Calculated properties

bilayer of H-WSeTe (Se-W-Te from the bottom) on H-WSeTe (Te-W-Se from the bottom) sliding from AbA BcB to AbA CaC stacking, stacking sequence read from the bottom up, capital letters denote anions by rev-vdW-DF2 (remark: not checked against measurements) -> lattice constant a (taken from the isolated layer and kept fixed) 3.414 Å, shift in the vacuum electrostatic potential step, Δ(V_above − V_below) 144.6 mV, switchable 2D polarization (half the absolute change in out-of-plane dipole moment per unit area) 0.640 pC/m, single-layer 2D elastic constant C11 108.9 N/m, single-layer 2D elastic constant C12 17.8 N/m